Computed values

O interstitial near the amorphous Al$_2$O$_3$/amorphous SiO$_2$ interface, 3.4 Å into amorphous Al$_2$O$_3$ from interface 1, bonded to 1 O + 1 Si at charge +1 and to 2 Si at charge -2 | DFT-r2SCAN (remark: one site in one model; one charge is only metastable; includes a wider rearrangement of the stack; the defect moves or rebonds away from this site; not converged with the cell's size; an unsure charge correction; its depth differs with its charge; the same calculation in HSE06 missed its lab check) | (-1/-2) charge transition level above the VBM of amorphous Al$_2$O$_3$: -0.63 eV